We ran PBEsol ΔSCF on r2SCAN+rVV10 geometries on a surface Pd atom (bonded to 9 Pd, and to Al of the adsorbate; level with the adsorbate-free surface's top heavy atom; one of 3 alike) beside reacted AlEt3 (split into C2H5Al (on Pd) and 2 × C2H5 (on Pd)) on bare Pd(111) (coverage 0.95 per nm²) (remark: its lab check passed, but had no case like this; other products may be lower) and found that its E$_{B}$(Pd 3d5/2) (E$_{F}$ = 0, calibrated to one experimental line) is 335.36 eV and its Pd 3d5/2 chemical shift referenced to the substrate's own Pd 3d5/2 line is 0.28 eV.